Compound & Space group & Case & Method & Remark & Substitution energy E$_{sub}$ [eV] \\
\hline
SnSiC2 & P3m1 & Sb substituting for Sn (site 1 of 3), 1 in 9 & DFT (PBEsol) & - & 1.4 \\
K$_{3}$SbSe$_{4}$ (potassium tetraselenoantimonate) & R3c, no. 161 & chlorine incorporated on the selenium sublattice (4-fold site), 1 of 16 replaced & DFT (PBEsol) & - & -1.0 \\
Al2AsSb & P-4m2 & Sn substituting for Sb, 1 in 8 & DFT (PBEsol) & - & 1.2 \\
NiTeSe & P3m1, no. 156 & cobalt incorporated on the nickel sublattice, 1 of 9 replaced & MACE-MPA-0 (machine-learned potential) & doubtful: it includes the strain energy of another functional's geometry & 0.0 \\
A15 V$_{3}$Ge & Pm-3n, no. 223 & gallium incorporated on the germanium sublattice, 1 of 8 replaced & r2SCAN+D3(BJ)-ATM & - & 0.7 \\
L12 lanthanum tristannide & - & strontium incorporated on the lanthanum sublattice, 1 of 8 replaced & DFT (PBEsol) & - & 0.8 \\
SiC$_{2}$N$_{4}$ & Pn-3m, no. 224 & aluminum incorporated on the carbon sublattice, 1 of 8 replaced & revPBE & doubtful: it includes the strain energy of another functional's geometry & 2.6 \\
MoSi$_{4}$C$_{5}$ & P3m1, no. 156 & antimony incorporated on the silicon sublattice (site 4 of 4), 1 of 16 replaced & DFT (PBEsol) & - & 3.0 \\
NiCoSi$_{4}$ & R-3m, no. 166 & gold incorporated on the nickel sublattice, 1 of 4 replaced & DFT (PBE) & - & 2.2 \\
Si$_{2}$CGe & P3m1, no. 156 & phosphorus incorporated on the carbon sublattice, 1 of 9 replaced & RPBE & doubtful: it includes the strain energy of another functional's geometry & -1.0 \\
CaGeSi & Cm, no. 8 & gallium incorporated on the silicon sublattice, 1 of 12 replaced & PET-MAD-S 1.6 (machine-learned potential) & - & 0.0 \\
WSi$_{2}$ (tungsten disilicide) & Immm, no. 71 & indium incorporated on the silicon sublattice, (100)-oriented, in-plane biaxial strain of -0.5%, 1 of 18 sites doped & PET-OMAD-S (machine-learned potential) & - & 2.6 \\